Simulation summary

Ruddlesden-Popper Ba2SnO4 (space group I4/mmm) by ensemble Monte Carlo (on r²SCAN's valleys corrected by HSE06) -> percentage fall in electron velocity from its maximum on doubling the field 19 %, maximum of the electron velocity–field curve 1.68 10⁷ cm/s, E-field to attain 90% of max. electron velocity 450 kV/cm, electron mobility parallel to the electric field (Monte Carlo) 85 cm²/Vs, electron ⟨E⟩ at 300 kV/cm 0.082 eV, average electron transit velocity for the first 50 nm traveled in a 300 kV/cm field 1.20 10⁷ cm/s
Sr2Mg(BO3)2 (space group #12) by ensemble Monte Carlo (on r²SCAN's valleys corrected by HSE06) -> percentage fall in electron velocity from its maximum on doubling the field 12 %, maximum of the electron velocity–field curve 1.56 10⁷ cm/s, E-field to attain 90% of max. electron velocity 760 kV/cm, electron mobility parallel to the electric field (Monte Carlo) 56 cm²/Vs, electron ⟨E⟩ at 300 kV/cm 0.064 eV, average electron transit velocity for the first 50 nm traveled in a 300 kV/cm field 0.924 10⁷ cm/s
MgHgGe2P4 (space group #82) by ensemble Monte Carlo (on r²SCAN's valleys corrected by HSE06) -> percentage fall in electron velocity from its maximum on doubling the field 13 %, maximum of the electron velocity–field curve 1.34 10⁷ cm/s, E-field to attain 90% of max. electron velocity 12 kV/cm, electron mobility parallel to the electric field (Monte Carlo) 2000 cm²/Vs, electron ⟨E⟩ at 100 kV/cm 0.383 eV, average electron transit velocity for the first 50 nm traveled in a 100 kV/cm field 2.29 10⁷ cm/s
zinc-blende boron arsenide by ensemble Monte Carlo (on r²SCAN's valleys corrected by HSE06) (remark: with couplings borrowed from higher states) -> percentage fall in electron velocity from its maximum on doubling the field 4 %, maximum of the electron velocity–field curve 1.02 10⁷ cm/s, E-field to attain 90% of max. electron velocity 33 kV/cm, electron mobility parallel to the electric field (Monte Carlo) 1000 cm²/Vs, electron ⟨E⟩ at 100 kV/cm 0.313 eV, average electron transit velocity for the first 50 nm traveled in a 100 kV/cm field 1.43 10⁷ cm/s